Calculated properties

gas-phase dissociative electron attachment e⁻ + W(tBu)Cl5 → WCl5⁻ + tBu
functional: B2GP-PLYP-D3(BJ)//ωB97X-D3(BJ)
remark: not checked against measurements
thermochemical threshold E_th(0 K): -2.39 eV

reaction SnH₂(C₂H₄)(g) + e⁻ → SnH(C₂H₄)⁺(g) + H(g) + 2e⁻
functional: PBE0-D3(BJ)//ωB97X-D3(BJ)
remark: not checked against measurements
thermochemical threshold E_th(0 K): 9.11 eV

I⁺ fragment ion production via e⁻ + CrO₂I₂ → CrO₂I + I⁺ + 2e⁻ in the gas phase
functional: PBE0-D3(BJ)//ωB97X-D3(BJ)
remark: not checked against measurements; the double hybrid and the other functionals disagree; includes a large, rough spin-orbit shift
thermochemical threshold E_th(0 K): 12.16 eV

gas-phase dissociative electron attachment e⁻ + IrMeF3 → IrMeF2⁻ + F
functional: r2SCAN-D4//ωB97X-D3(BJ)
remark: not checked against measurements; a ground state's spin is unsure
thermochemical threshold E_th(0 K): 1.15 eV